With r²SCAN, we obtain for the hafnium vanadium boride HfV2B4 [Immm, No. 71] a NN B–B separation of 1.80 Å, a NN V–B separation of 2.26 Å and a NN Hf–B separation of 2.41 Å. Calculations on the cesium erbium zinc telluride CsErZnTe3 [Cmcm, No. 63] with r2SCAN+rVV10 yield a NN Zn–Te separation of 2.63 Å, a NN Er–Te separation of 3.04 Å and a NN Cs–Te separation of 3.81 Å. Calculations on intermetallic TiCo2Au [P4/mmm, No. 123] with r²SCAN yield a NN Co–Au separation of 2.62 Å and a NN Ti–Co separation of 2.62 Å. Calculations on Sr2AlSbTe5 [Cmc21, No. 36] with r2SCAN+rVV10 yield a NN Al–Te separation of 2.57 Å, a NN Sb–Te separation of 2.89 Å and a NN Sr–Te separation of 3.33 Å. With r²SCAN, we obtain for ordered W0.5Mo0.5Mn2 [F-43m, No. 216] a NN Mn–Mn separation of 2.43 Å, a NN Mo–Mn separation of 2.85 Å and a NN W–Mn separation of 2.85 Å. Calculations on ordered NaBr0.5Cl0.5 [R-3m, No. 166] with r²SCAN yield a NN Na–Cl separation of 2.84 Å and a NN Na–Br separation of 2.94 Å. With r²SCAN, we obtain for ScHf2NiIr2Al3 [Amm2, No. 38] a NN Ni–Al separation of 2.43 Å, a NN Ir–Al separation of 2.71 Å, a NN Hf–Ir separation of 2.73 Å and a NN Sc–Ir separation of 2.78 Å. Calculations on the barium zinc americium oxide Ba2ZnAmO6 [Fm-3m, No. 225] with r²SCAN yield a NN Am–O separation of 2.07 Å, a NN Zn–O separation of 2.11 Å and a NN Ba–O separation of 2.95 Å. With r²SCAN, we obtain for intermetallic Gd2Ir2Be [Immm, No. 71] a NN Ir–Be separation of 2.36 Å and a NN Gd–Ir separation of 2.94 Å. With r²SCAN, we obtain for Y2ScRhAl3Ge2 [Amm2, No. 38] a NN Rh–Al separation of 2.60 Å, a NN Al–Ge separation of 2.66 Å, a NN Sc–Rh separation of 2.73 Å and a NN Y–Rh separation of 2.88 Å. With r2SCAN+rVV10, we obtain for C8H8Br2CoN4 [I4122, No. 98] a NN C–H separation of 1.08 Å, a NN C–N separation of 1.34 Å, a NN Co–N separation of 2.17 Å and a NN Co–Br separation of 2.58 Å. With r²SCAN, we obtain for the thallium plutonium oxide TlPu2O2 [I4/mmm, No. 139] a NN Pu–O separation of 2.31 Å and a NN Tl–Pu separation of 3.51 Å. Calculations on the sodium tantalum oxide NaTaO2 [P63/mmc, No. 194] with r²SCAN yield a NN Ta–O separation of 2.15 Å and a NN Na–O separation of 2.32 Å. With r²SCAN, we obtain for intermetallic CaZn6 [Pnma, No. 62] a NN Zn–Zn separation of 2.48 Å and a NN Ca–Zn separation of 3.00 Å. With r²SCAN, we obtain for intermetallic Fe2Pt5Al [Pbam, No. 55] a NN Pt–Al separation of 2.55 Å and a NN Fe–Pt separation of 2.64 Å. With r²SCAN, we obtain for intermetallic Sr3Al2Sn2 [Immm, No. 71] a NN Al–Al separation of 2.52 Å, a NN Al–Sn separation of 2.73 Å and a NN Sr–Al separation of 3.44 Å.